Computed values

LaCoN in P4₂/mmc, double counting: following, bands: r2scan, kelvin: 600; r2SCAN+DMFT at 600 K, paramagnetic; paramagnet's gap by DMFT: 0.0 eV
Nb₃N in P2₁/m; r2SCAN; computed band gap: 0.0 eV
(NH₄)₂Rb₃Al₄TaF₂₂ in P1; HSE06; formation energy: -2.8 eV/atom
VO in P63/mmc; r2SCAN; largest atomic moment: 1.97 μB
Mg2Co in Fm-3m; r2SCAN; density: 2.82 g/cm³; energy above competing phases: 453 meV/atom; cohesive energy: 2.26 eV/atom; states at Fermi level: 0.51 per eV per atom
CuCo2Se3 in C2/m; r2SCAN+rVV10; formation energy: -0.2 eV/atom
BiNb₂O₇ in P1; r2SCAN+rVV10; density: 6.71 g/cm³; energy above competing phases: 55 meV/atom; cohesive energy: 5.99 eV/atom
GeRu2O6 in P21/c; r2SCAN; volume: 10 Å³/atom
(110) triniobium aluminide surface in P4₂/n; r2SCAN; work function: 4.1 eV
Fe₃B₂ in P4/mbm; r2SCAN; density: 7.12 g/cm³; energy above competing phases: -4 meV/atom; cohesive energy: 5.52 eV/atom; states at Fermi level: 0.43 per eV per atom
Ca₄N₂ClF in R-3m; r2SCAN; shear modulus: 45 GPa; Young's modulus: 111 GPa
Ta3V in C2/m; r2SCAN; density: 14.38 g/cm³; energy above competing phases: 27 meV/atom; cohesive energy: 7.17 eV/atom; states at Fermi level: 0.72 per eV per atom